According to PBEsol (partly with r2SCAN force constants) + T-matrix and Boltzmann transport, a niobium-on-carbon substitution in 4H-SiC (#186) (4H, C(k) site, charge state +2, 1 unpaired electron, off-center Nb, free-carrier scattering neglected, defect concentration 1×10²⁰ cm⁻³, directionally averaged) (remark: the same calculation in r2SCAN missed its lab check on dopants that give free carriers; leaves out scattering by the defect's spin or reorientation; from a small supercell, whose images affect the defect strongly) has a κ_lat at room temperature with the defects modeled as pure mass disorder of 167 W/mK.